We ran r²SCAN+rVV10 on a shorted metal-ferroelectric-metal structure of Pca2_1 Hf0.5Zr0.5O2(001) with Mo(110) as top and bottom electrodes (8 cation planes thick, ordered alloy, bcc Mo strained to fit the film, abrupt single-domain model, polarization counted from cubic fluorite, with 1/2 F added for each outermost cation at its top interface, at the bottom electrode) (remark: this method missed its lab check; includes any change in the interface's bonding) and found that its change in the electron barrier on polarization switching (pointing away from the electrode minus toward it) is 0.01 eV and its effective screening length is 0.001 Å.
When a shorted metal-ferroelectric-metal structure of Pca2_1 HfO2(001) with W(110) as top and bottom electrodes (8 cation planes thick, bcc W strained to fit the film, abrupt single-domain model, polarization counted from cubic fluorite, with 1 O added for each outermost cation at its top interface, at the bottom electrode) is calculated with TASK on r²SCAN+rVV10 geometries (remark: the same calculation in r2SCAN+rVV10 missed its lab check; includes any change in the interface's bonding), the change in the electron barrier on polarization switching (pointing away from the electrode minus toward it) is -0.61 eV.
When a polar Pca2_1 Hf0.5Zr0.5O2(001) slab between two RuAl(110) electrodes held at the same potential (8 cation planes thick, ordered alloy, CsCl-type RuAl strained to fit the film, abrupt single-domain model, polarization counted from cubic fluorite, with 1/2 O removed and 1/2 N added for each outermost cation at its top interface, at the bottom electrode) is calculated with PBEsol with a finer k-mesh on r²SCAN+rVV10 geometries (remark: the same calculation in r2SCAN+rVV10 missed its lab check; includes any change in the interface's bonding), the change in the electron barrier on polarization switching (pointing away from the electrode minus toward it) is -0.04 eV.
We ran RPBE on r²SCAN+rVV10 geometries on a shorted metal-ferroelectric-metal structure of Pca2_1 ZrO2(001) with Cu(111) as top and bottom electrodes (single-domain film of 8 cation layers, sharp interfaces, fcc Cu electrodes strained to the film lattice, P relative to cubic fluorite) (remark: the same calculation in r2SCAN+rVV10 missed its lab check; includes any change in the interface's bonding) and found that its change in the electron barrier on polarization switching (pointing away from the electrode minus toward it) is -0.68 eV.
We ran RPBE on r²SCAN+rVV10 geometries on an MFM capacitor at V = 0 (film: Pca21 Hf0.5Zr0.5O2 (001), both electrodes: TiN (111) with N termination) (8 cation planes thick, ordered alloy, rock-salt TiN strained to fit the film, abrupt single-domain model, polarization counted from cubic fluorite, with 1/2 O added and 1/2 H added for each outermost cation at its top interface, at the top electrode) (remark: the same calculation in r2SCAN+rVV10 missed its lab check; an electrode reconstructed; includes any change in the interface's bonding) and found that its change in the electron barrier on polarization switching (pointing away from the electrode minus toward it) is 0.81 eV.
We ran r²SCAN+rVV10 on a shorted metal-ferroelectric-metal structure of Pca2_1 Hf0.5Zr0.5O2(111) with Ru(0001) as top and bottom electrodes (6 cation planes thick, ordered alloy, hcp Ru strained to fit the film, abrupt single-domain model, polarization counted from cubic fluorite, with Al in place of the metal of the electrode's first plane at its top interface, at the top electrode) (remark: this method missed its lab check; includes any change in the interface's bonding) and found that its change in the electron barrier on polarization switching (pointing away from the electrode minus toward it) is -0.21 eV and its effective screening length is -0.026 Å.
We ran RPBE on r²SCAN+rVV10 geometries on a short-circuited NiSi2(001)/ZrO2(001)/NiSi2(001) capacitor with a ferroelectric Pca2_1 film and Si-terminated electrodes (monodomain ferroelectric 8 cation layers thick, NiSi2 (CaF2 structure) constrained to its in-plane lattice, abrupt interfaces, polarization with respect to Fm-3m fluorite) (remark: the same calculation in r2SCAN+rVV10 missed its lab check; the electrode is strained by up to 5.8%; an electrode reconstructed; includes any change in the interface's bonding) and found that its change in the electron barrier on polarization switching (pointing away from the electrode minus toward it) is 0.01 eV.
When a ferroelectric orthorhombic (Pca2_1) Hf0.5Zr0.5O2 (001) film sandwiched between short-circuited LaO-terminated LaNiO3(001) electrodes (8 cation planes thick, ordered alloy, cubic perovskite LaNiO3 strained to fit the film, abrupt single-domain model, polarization counted from cubic fluorite) is calculated with PBEsol with a finer k-mesh on r²SCAN+rVV10 geometries (remark: the same calculation in r2SCAN+rVV10 missed its lab check; the electrode is strained by up to 6.2%; an electrode reconstructed; includes any change in the interface's bonding), the change in the electron barrier on polarization switching (pointing away from the electrode minus toward it) is 0.34 eV.